Calculated properties

We ran HSEsol on a (100) slab of tetragonal InSnBi in No. 107 (3.6 Å thick film) and found that its density of states within about 0.2 eV of the Fermi level is 0.471 states/eV per atom.
When a (10-10) slab of hexagonal La3Pt2In3 in No. 189 (6.7 Å thick film) is calculated with r²SCAN (remark: doubtful), the density of states within about 0.2 eV of the Fermi level is 0.773 states/eV per atom.
When the (11-20) surface of Hf3O in P6322 (8.3 Å film) is calculated with r²SCAN, the density of states within about 0.2 eV of the Fermi level is 0.877 states/eV per atom.
When a (10-10) slab of hexagonal Sc2Fe3Al in No. 194 (4.3 Å thick film) is calculated with GGA-PBEsol, the density of states within about 0.2 eV of the Fermi level is 0.986 states/eV per atom, the spin polarisation near the Fermi level is -30.65 % and the largest spin moment on one atom is 2.280 μB.